* Ca2ZrCl8 in P21/c: r²SCAN+rVV10 volume 25 Å³ per atom
* orthorhombic Cs2SnAs2 in Ibam, No. 72: HSEsol magnetic moment 0.0 μB per atom